[PET-OMAD-S (machine-learned potential)] ordered Mg₀.₇₅Hg₀.₂₅S in Cmmm, orthorhombic, neutral Hg-on-S antisite (next to 2 Hg and 4 Mg), 32-atom supercell, elemental reference states: defect formation energy = 2.8 eV